Simulation summary

Within MACE-MPA-0+D3(BJ) (machine-learned potential), Mg₂AlGa₃O₈ (Cm) is found to have a shear sound speed (polycrystalline) of 4.281 km/s and a θD from elastic constants of 676.6 K.
Within GGA-PBEsol, AgHg2GaSe3S (Cm) is found to have a shear sound speed (polycrystalline) of 1.554 km/s and a θD from elastic constants of 176.9 K.
Sc2Se2Te (Immm) was studied in GGA-PBEsol, where its shear sound speed (polycrystalline) equals 2.504 km/s and its θD from elastic constants equals 279.4 K.
Within r2SCAN meta-GGA, ZrSc₂Al₉ (P3̄m1) is found to have a shear sound speed (polycrystalline) of 4.736 km/s and a θD from elastic constants of 604.7 K.
ZnCuP₂O₇ (P1) was studied in GGA-PBEsol, where its shear sound speed (polycrystalline) equals 3.254 km/s and its θD from elastic constants equals 485.5 K.
Within GGA-PBEsol, NiRu₃ (C2/m) is found to have a shear sound speed (polycrystalline) of 3.822 km/s and a θD from elastic constants of 542.2 K.
Within GGA-PBEsol, Mg3ZnSe3Te (Pm) is found to have a shear sound speed (polycrystalline) of 1.995 km/s and a θD from elastic constants of 223.4 K.
Co₄PtNi (P6/mmm) was studied in GGA-PBEsol, where its shear sound speed (polycrystalline) equals 2.706 km/s and its θD from elastic constants equals 401.7 K.
Zr₂VRe (R3̄m) was studied in GGA-PBEsol, where its shear sound speed (polycrystalline) equals 2.449 km/s and its θD from elastic constants equals 313.6 K.
CuAgAl2Te4 (I-4) was studied in PET-OMAD-S (machine-learned potential), where its shear sound speed (polycrystalline) equals 1.886 km/s and its θD from elastic constants equals 206.4 K.
BaO (F-43m) was studied in GGA-PBEsol, where its shear sound speed (polycrystalline) equals 1.390 km/s and its θD from elastic constants equals 160.2 K. In the lab, BaO (rock salt, Fm-3m) shows a transverse speed of sound of 2.476 km/s (296 K, adiabatic, Hill average of single-crystal constants, ultrasonic pulse) and a Debye temperature of 291.6 K (298 K, from elastic constants, Hill average of single-crystal constants).
Within PET-MAD-S 1.6 (machine-learned potential), HfZr₃GeSi (C2) is found to have a shear sound speed (polycrystalline) of 3.067 km/s and a θD from elastic constants of 375.2 K.
CdZnHg₂SeTe₃ (Cm) was studied in GGA-PBEsol, where its shear sound speed (polycrystalline) equals 1.498 km/s and its θD from elastic constants equals 159.2 K.
Within GGA-PBEsol, LaYO₄ (Cm) is found to have a shear sound speed (polycrystalline) of 3.134 km/s and a θD from elastic constants of 435.7 K.
Within GGA-PBEsol, Na₄LiI₅ (Immm) is found to have a shear sound speed (polycrystalline) of 1.597 km/s and a θD from elastic constants of 167.6 K.
NaAg₂BiBrCl₅ (P1) was studied in GGA-PBEsol, where its shear sound speed (polycrystalline) equals 1.140 km/s and its θD from elastic constants equals 129.9 K.
Pd₂Al₃Sn (Pn3̄m) was studied in r2SCAN meta-GGA, where its shear sound speed (polycrystalline) equals 2.558 km/s and its θD from elastic constants equals 324.3 K.
Within PET-OMAD-S (machine-learned potential), Al6AsN5 (P31m) is found to have a shear sound speed (polycrystalline) of 4.996 km/s and a θD from elastic constants of 723.7 K.
Ca2PdPt3 (R-3m) was studied in r2SCAN meta-GGA, where its shear sound speed (polycrystalline) equals 2.232 km/s and its θD from elastic constants equals 280.3 K.
Zr₂GaC MAX phase was studied in GGA-PBEsol, where its shear sound speed (polycrystalline) equals 3.776 km/s and its θD from elastic constants equals 487.6 K.
Within HSE06 hybrid DFT, Cd₂Mg₃ZnSe₆ (P1) is found to have a shear sound speed (polycrystalline) of 2.059 km/s and a θD from elastic constants of 230.5 K.
Within GGA-PBEsol, Ti2MnFeRu4 (I4/mmm) is found to have a shear sound speed (polycrystalline) of 3.495 km/s and a θD from elastic constants of 488.9 K.
Within GGA-PBEsol, Ag₂CdSiS₂Se₂ (Fmm2) is found to have a shear sound speed (polycrystalline) of 1.802 km/s and a θD from elastic constants of 212.3 K.
Ta₃Fe₃Ni₃Al₂Ga (Imm2) was studied in SevenNet-0 (machine-learned potential), where its shear sound speed (polycrystalline) equals 1.375 km/s and its θD from elastic constants equals 197.6 K.
PbSn2ZnS4 (Cm) was studied in GGA-PBEsol, where its shear sound speed (polycrystalline) equals 1.814 km/s and its θD from elastic constants equals 208.6 K.
Within GGA-PBEsol, Co3Ag2Ru3 (P3m1) (remark: not the ground state) is found to have a shear sound speed (polycrystalline) of 2.830 km/s and a θD from elastic constants of 400.2 K.
BaSr₂LaO₄ (Cm) was studied in MACE-MPA-0 (machine-learned potential), where its shear sound speed (polycrystalline) equals 2.712 km/s and its θD from elastic constants equals 335.1 K.
Within r²SCAN+D3(BJ), Eu4AgAs (Cmmm) is found to have a shear sound speed (polycrystalline) of 1.595 km/s and a θD from elastic constants of 168.8 K.
Sr₃CaAg₆In₂ (Pm) was studied in PET-OMat-S (machine-learned potential), where its shear sound speed (polycrystalline) equals 1.450 km/s and its θD from elastic constants equals 162.4 K.
Zn₂GeSiSbAs₃ (P1) was studied in GGA-PBEsol, where its shear sound speed (polycrystalline) equals 2.719 km/s and its θD from elastic constants equals 315.6 K.
Zn4OTeS2 (P-42m) was studied in SevenNet-0 (machine-learned potential), where its shear sound speed (polycrystalline) equals 2.053 km/s and its θD from elastic constants equals 252.7 K.
SrCaHgF₆ (Imm2) was studied in GGA-PBEsol, where its shear sound speed (polycrystalline) equals 2.223 km/s and its θD from elastic constants equals 305.5 K.